Calculated properties

HgTl₄Te₃ (space group I4/mcm) was studied in r²SCAN+rVV10, where its magnetic moment per atom equals 0.00 μB/atom.

Within PBEsol+DMFT at 600 K with a fixed double counting, CoNiKSe₂ (space group C222) (double counting: fixed, kelvin: 600) is found to have a smaller of the magnetic-ion shares of the valence and conduction band edge states in DMFT, taken as 0 when no gap exists or a wide band sets it of 0.0 %.

SnCdNiSr₆ (space group Immm) was studied in r²SCAN, where its magnetic moment per atom equals 0.01 μB/atom.

S₂Br₃O₃Cl (space group P-1) was studied in r²SCAN+D4, where its cell volume per atom equals 24.5 Å^3/atom.